Calculated properties

Formula & Case & Method & Remark & Result \\
\hline
wurtzite GaN with Ca on 8.33% of the cation sites and Si on 8.33% of the cation sites & stress-free, one quasi-random Ga40Ca4Si4N48 cell, lowest unconstrained path found for polarization reversal in 48 formula units & HSE06 on r2SCAN+rVV10 geometries & - & theoretical electronic band gap (at the transition state) 2.92 eV \\
wurtzite BeO with Zn on 33.3% of the cation sites & stress-free, one quasi-random Be32Zn16O48 cell & hybrid DFT (HSE06) & this method missed its lab check & theoretical electronic band gap (counting any defect levels) 5.28 eV \\
P21/c HfO2 with 12.5% of the cations replaced by Nd, charge-balanced by O vacancies at 3.12% site concentration & fully relaxed, single Hf28Nd4O62 SQS & r2SCAN+rVV10 & not checked against measurements; 4f levels left out & theoretical electronic band gap (counting any defect levels) 4.22 eV \\
Sc-substituted polar orthorhombic ZrO2 with Sc on 6.25% of cation sites and 1.56% of the O sites vacant to compensate it & biaxially strained (+2%) (001) film, single Zr30Sc2O63 SQS, coherent polarization reversal through the tetragonal structure & HSE06 on r2SCAN+rVV10 geometries & the tetragonal structure is no minimum here, so the path may pass by others & theoretical electronic band gap (at the transition state) 5.31 eV \\
4-monolayer-thick MoS2 film stacked as AbA BaB AbA BaB & stacking notation starts at the bottom, capitals mark anions & HSE06 on r2SCAN+rVV10 geometries & not checked against measurements & theoretical electronic band gap 1.58 eV \\
HfO2:Si (6.25 cat%) in the monoclinic P21/c phase & on a (001) polar-phase template at -3% epitaxial strain, in its own energetically favored orientation, one Hf30Si2O64 quasirandom configuration & DFT (LDA) & not checked against measurements & theoretical electronic band gap (counting any defect levels) 3.62 eV \\
vertical stack of GaSe-type monolayer GaTe (top) and polar monolayer α-In2Se3 (bottom) & 1×1 on 1×1 cells, the polar layer strained to fit, the polar layer's dipole towards GaSe-type GaTe, which lies on its fourfold side & HSE06 on r2SCAN+rVV10 geometries & not checked against measurements & theoretical electronic band gap 1.62 eV \\
rutile TiO2 with 2 Ga for Ti and 1 O vacancy in 8 formula units & lowest arrangement found, (001) film at 0% biaxial strain, space group Cm & DD-PBE0 on r2SCAN+rVV10 geometries & not checked against measurements & theoretical electronic band gap 3.54 eV \\
Pca2_1 ZrO2:(La,Ga) with 3.12% La and 3.12% Ga on the cation sublattice and 1.56% charge-compensating V_O on the O sublattice & fully relaxed, single Zr30LaGaO63 SQS & HSE06 on r2SCAN+rVV10 geometries & not checked against measurements & theoretical electronic band gap (counting any defect levels) 5.01 eV \\
tetragonal (P42/nmc) ZrO2 doped with 18.8 at.% Ti (cation basis) & fully relaxed, single Zr26Ti6O64 SQS & DFT (LDA) & not checked against measurements; the tetragonal cell is distorted, and is tetragonal only on average & theoretical electronic band gap (counting any defect levels) 2.97 eV \\
Ti-doped Pbcn Hf0.5Zr0.5O2 (3.12 cat.% Ti) & fully relaxed, single Zr16Hf15TiO64 SQS & DFT (PBEsol) & not checked against measurements & theoretical electronic band gap (counting any defect levels) 3.61 eV \\
antipolar orthorhombic (Pbca) ZrO2 with Gd on 6.25% of the cation sites and compensating vacancies on 1.56% of the O sites & clamped to the polar phase's (111) plane at +2% biaxial strain, in its own lowest orientation, one quasi-random Zr30Gd2O63 cell & DFT (LDA) & not checked against measurements; 4f levels left out & theoretical electronic band gap (counting any defect levels) 3.53 eV \\
180° domain wall on the (10-10) plane in wurtzite ZnO & IDB* model of the zigzag inversion domain boundary, ε_11 = ε_22 = +3% (3 = polar axis) & HSE06 on r2SCAN+rVV10 geometries & not checked against measurements; small changes of the gap are unreliable & theoretical electronic band gap (of a single domain, on the supercell's k-mesh) 2.51 eV; theoretical electronic band gap (with the walls, on the supercell's k-mesh) 2.51 eV; upward shift of the valence band top from its single-domain position 0.02 eV; conduction band edge relative to a single domain's 0.01 eV \\
antipolar orthorhombic (Pbca) HfO2 doped with 3.12 cat.% Ba, charge-compensated by oxygen vacancies on 1.56% of the O sites & on a (111) polar-phase template at -2% epitaxial strain, in its own energetically favored orientation, one Hf31BaO63 quasirandom configuration & HSE06 on r2SCAN+rVV10 geometries & not checked against measurements & theoretical electronic band gap (counting any defect levels) 5.79 eV \\
polar Pca2₁ phase of HfO2 with 6.25 cat.% Al and 6.25 cat.% V & fully relaxed, single Hf28Al2V2O64 SQS & r2SCAN+rVV10 & not checked against measurements & theoretical electronic band gap (counting any defect levels) 2.17 eV \\
polar o-phase of HfO2 (Pca2₁) & polar-phase (101) in-plane lattice, ε_∥ = -1%, this phase in its lowest-energy epitaxial orientation & HSE06 on r2SCAN+rVV10 geometries & not checked against measurements & theoretical electronic band gap 6.15 eV \\